Computed values

With r²SCAN+D4, we obtain for As incorporated on the Se sublattice (As_Se) (next to 4 Zn) in MgZn2SSe2 [Imm2, no. 44] (1 of 10 replaced) a net spin magnetic moment per cell of 1 μ_B and a maximum atom-resolved spin moment of 0.277 μ_B.
With LDA+U, we obtain for Na3Ag3Mn3Te5S [P3] (far pair) (remark: not the ground state) a net spin magnetic moment per cell of 30 μ_B and a maximum atom-resolved spin moment of 4.507 μ_B.
With PBEsol, we obtain for V substituting for Te (3-fold site) in Ga2Te5 [I4/m] (1 in 20) (remark: doubtful: the moment doesn't fit the electron count, so bands are partly filled on this k-mesh) a net spin magnetic moment per cell of 1.169 μ_B and a maximum atom-resolved spin moment of 1.603 μ_B.
With r²SCAN+rVV10, we obtain for neutral antisite B on the Mn sublattice (B_Mn) in TaMnB4 [P6/mmm, no. 191] (supercell of 48 atoms) (remark: doubtful) a net spin magnetic moment per cell of 1.378 μ_B.
Calculations on Ge incorporated on the Bi sublattice (Ge_Bi) in Bi2SSe2 [C2/m, no. 12] (1 of 14 replaced) with LDA (remark: doubtful: the moment doesn't fit the electron count, so bands are partly filled on this k-mesh) yield a net spin magnetic moment per cell of 0.831 μ_B and a maximum atom-resolved spin moment of 0.117 μ_B.
With r²SCAN+rVV10, we obtain for a neutral In vacancy (V_In) in In2GaAl3Sb6 [Pmm2, no. 25] (supercell of 48 atoms) (remark: doubtful) a net spin magnetic moment per cell of 0.000 μ_B and a maximum atom-resolved spin moment of 0.000 μ_B.
With LDA, we obtain for I incorporated on the Se sublattice (I_Se) (3-fold site) in As2SSe2 [C2/m, no. 12] (1 of 12 replaced) (remark: doubtful) a net spin magnetic moment per cell of 0.000 μ_B and a maximum atom-resolved spin moment of 0.000 μ_B.
With LDA, we obtain for neutral antisite Se on the Sb sublattice (Se_Sb) in β-KP2SbSe6 (supercell of 40 atoms) a net spin magnetic moment per cell of 1 μ_B and a maximum atom-resolved spin moment of 0.351 μ_B.
Calculations on a neutral interstitial F atom (F_i) in ordered CsBr0.6I0.4 [C2/m, no. 12] (supercell of 30 atoms) with r²SCAN yield a net spin magnetic moment per cell of 1 μ_B and a maximum atom-resolved spin moment of 0.175 μ_B.
With r²SCAN, we obtain for Fe incorporated on the Ni sublattice (Fe_Ni) (next to 6 Al, 2 Cu and 6 Ni) in Ni6CuAl5 [Immm, no. 71] (Fe doping level: 16.7%) (remark: doubtful) a net spin magnetic moment per cell of 1.832 μ_B and a maximum atom-resolved spin moment of 1.889 μ_B.
With BEEF-vdW, we obtain for As incorporated on the S sublattice (As_S) (site 4 of 6) in HfSnS3Se [P3m1, no. 156] (1 of 18 replaced) (remark: doubtful: the moment doesn't fit the electron count, so bands are partly filled on this k-mesh) a net spin magnetic moment per cell of 0.838 μ_B and a maximum atom-resolved spin moment of 0.183 μ_B.
Calculations on Bi substituting for Te (site 4 of 4) in Cd5HgS2Te4 [P3m1] (1 in 12) with LAK (remark: doubtful: the moment doesn't fit the electron count, so bands are partly filled on this k-mesh) yield a net spin magnetic moment per cell of 0.556 μ_B and a maximum atom-resolved spin moment of 0.138 μ_B.
Calculations on neutral antisite Fe on the Al sublattice (Fe_Al) (site 2 of 2) in LaFeAl2O6 [R3, no. 146] (supercell of 40 atoms) with r²SCAN (remark: not the ground state) yield a net spin magnetic moment per cell of 25 μ_B and a maximum atom-resolved spin moment of 4.020 μ_B.
With r²SCAN+rVV10, we obtain for S incorporated on the Cl sublattice (S_Cl) in BaVO3Cl [Pnma, no. 62] (1 of 8 replaced) a net spin magnetic moment per cell of 1 μ_B and a maximum atom-resolved spin moment of 0.768 μ_B.
Calculations on a neutral Zn vacancy (V_Zn) in Cd3ZnS2Te2 [P3m1, no. 156] (supercell of 32 atoms) with r²SCAN+rVV10 (remark: doubtful) yield a net spin magnetic moment per cell of 0.222 μ_B and a maximum atom-resolved spin moment of 0.064 μ_B.
Calculations on Au incorporated on the Co sublattice (Au_Co) in CoOsF6 [R-3, no. 148] (1 of 4 replaced) with r²SCAN+rVV10 yield a net spin magnetic moment per cell of 18 μ_B and a maximum atom-resolved spin moment of 2.720 μ_B.
With HSE06, we obtain for a neutral Fe interstitial (Fe_i) in Na2Fe2OSe2 [I4/mmm, no. 139] (supercell of 35 atoms) a net spin magnetic moment per cell of 42 μ_B and a maximum atom-resolved spin moment of 3.526 μ_B.
Calculations on Hf incorporated on the Ni sublattice (Hf_Ni) in ilmenite nickel titanate [R-3, no. 148] (1 of 8 replaced) with LDA+U (remark: not the ground state) yield a net spin magnetic moment per cell of 12 μ_B and a maximum atom-resolved spin moment of 1.689 μ_B.
With PBEsol+U, we obtain for a neutral interstitial H atom (H_i) in SrCuO6I [P312, no. 149] (supercell of 27 atoms) a net spin magnetic moment per cell of 4.999 μ_B and a maximum atom-resolved spin moment of 0.919 μ_B.
Calculations on a neutral O vacancy (V_O) (next to 1 Cu) in YCuO3 [Pnma, no. 62] (supercell of 40 atoms) with SOGGA (remark: doubtful) yield a net spin magnetic moment per cell of 0.146 μ_B and a maximum atom-resolved spin moment of 0.308 μ_B.
Calculations on neutral antisite Mo on the La sublattice (Mo_La) in La2MoO6 [P21/c, no. 14] (supercell of 36 atoms) with PBEsol yield a net spin magnetic moment per cell of 3 μ_B.
Calculations on Se incorporated on the Br sublattice (Se_Br) (site 1 of 2) in Sc7CoBr12 [R-3, no. 148] (Se doping level: 4.17%) with LDA yield a net spin magnetic moment per cell of 0.972 μ_B and a maximum atom-resolved spin moment of 0.171 μ_B.
With TM, we obtain for a neutral Al vacancy (V_Al) (site 1 of 2) in MgAl4O7 [C2/c, no. 15] (supercell of 48 atoms) a net spin magnetic moment per cell of 3 μ_B and a maximum atom-resolved spin moment of 0.710 μ_B.
With r²SCAN, we obtain for a neutral P vacancy (V_P) (8-fold site) in Rb3KCu2P2 [Pm, no. 6] (supercell of 32 atoms) a net spin magnetic moment per cell of 1 μ_B and a maximum atom-resolved spin moment of 0.050 μ_B.